DFT results

Calculations on Cs2As2P (space group Fmmm, orthorhombic) with GGA-PBEsol yield a mean electron effective mass of 0.51 m_e.
With GGA-PBEsol, we obtain for K2PuCl6 (space group C2/m, monoclinic) (remark: doubtful) a mean electron effective mass of 3.81 m_e.
Calculations on BeZnS2 (space group Cm, monoclinic) with HSE06 hybrid DFT (remark: doubtful) yield a mean electron effective mass of 0.39 m_e.
With GGA-PBEsol, we obtain for RbLiSnBr3Cl3 (space group P1, triclinic) a mean electron effective mass of 0.79 m_e.
With r2SCAN meta-GGA, we obtain for Ag3AuAl4O8 (space group Imm2, orthorhombic) a mean electron effective mass of 0.59 m_e.
With r2SCAN meta-GGA, we obtain for Sr2In3GaS8 (space group P222, orthorhombic) (remark: doubtful) a mean electron effective mass of 0.42 m_e.
With mBJ, we obtain for Mg3ZnC4N8 (space group R-3m, rhombohedral) a mean electron effective mass of 0.72 m_e.
With r2SCAN-L, we obtain for chromium selenide bromide (space group Pmmn, orthorhombic) (remark: doubtful) a mean electron effective mass of 0.67 m_e.
With DFT-LDA, we obtain for WMoSSe3 (space group Pmc2_1, orthorhombic) (remark: doubtful) a mean electron effective mass of 0.91 m_e.
Calculations on Sr4SbAsBr2 (space group I-4m2) with GGA-PBEsol yield a mean electron effective mass of 0.36 m_e.
Calculations on niobium pentoxide (space group Pmmn, orthorhombic) with r2SCAN+rVV10 yield a mean electron effective mass of 0.66 m_e. Measurements on Nb2O5 (phase not stated) find an electron mass of 3 m_e (density-of-states).
Calculations on Zr2TiSnO8 (space group C222, orthorhombic) with mBJ yield a mean electron effective mass of 3.85 m_e.
With GGA-PBEsol, we obtain for Rb2KOCl (space group Cmcm, orthorhombic) a mean electron effective mass of 0.38 m_e.
With rev-vdW-DF2, we obtain for a free-standing 2D crystal of Ga2SeS (space group R3m, rhombohedral) (3 layers thick) a mean electron effective mass of 0.17 m_e.
Calculations on U2S3OCl4 (space group R3m, rhombohedral) with HSE06+D3(BJ) yield a mean electron effective mass of 4.41 m_e.
With r2SCAN meta-GGA, we obtain for Sr3SSe2 (space group Immm, orthorhombic) (remark: doubtful) a mean electron effective mass of 0.40 m_e.